Q: What does DFT (LDA) give for Sc substituting for W in a sheet of WTe$_{2}$ (1 of 12 replaced)?
A: The substitution energy E$_{sub}$ is -0.80 eV.

Task: estimate the SevenNet-0+D3(BJ) (machine-learned potential) result for I substituting for Se in WMoS3Se [P3m1] (1 in 4).
Answer: substitution energy E$_{sub}$ 0.81 eV

Q: What does TPSS give for Bi substituting for Ti in delta-TiN (1 of 16 replaced) (remark: doubtful: it includes the strain energy of another functional's geometry)?
A: The substitution energy E$_{sub}$ is 8.92 eV.

Task: estimate the PET-OMat-S (machine-learned potential) result for N substituting for Ge in rhombohedral ordered Ge$_{0.125}$Si$_{0.875}$ [R3m] (1 of 4 replaced).
Answer: substitution energy E$_{sub}$ 1.22 eV

Task: estimate the PBE+D3(BJ) result for P substituting for Te in tetragonal ordered CdS$_{0.5}$Te$_{0.5}$ [P$\bar{4}$m2] (1 of 8 replaced) (remark: doubtful: it includes the strain energy of another functional's geometry).
Answer: substitution energy E$_{sub}$ 1.28 eV

Task: estimate the DFT (LDA) result for Cl substituting for S (next to 1 Ge and 2 Sn) in SnGeS3Se [C2/m] (1 in 12).
Answer: substitution energy E$_{sub}$ -1.09 eV

Q: What does DFT (LDA) give for Zn substituting for Ga in cubic ordered Al$_{0.75}$Ga$_{0.25}$N [Pm$\bar{3}$m] (1 of 4 replaced) (remark: doubtful: it includes the strain energy of another functional's geometry)?
A: The substitution energy E$_{sub}$ is 1.58 eV.

Q: What does PBE+D3(BJ) give for Bi substituting for S (site 1 of 5) in trigonal ordered NbWS$_{2.5}$Se$_{1.5}$ [P3m1] (1 of 15 replaced)?
A: The substitution energy E$_{sub}$ is 1.85 eV.